Pd solute at the Σ5(210)[001] STGB in fcc Cu (1 solute atom per 0.86 nm²) was studied in DFT (PBEsol) (remark: the same calculation in r2SCAN missed its lab check), where its E_seg at the most favorable segregation site, relative to a substitutional site in bulk Cu (negative if bound) equals -0.32 eV.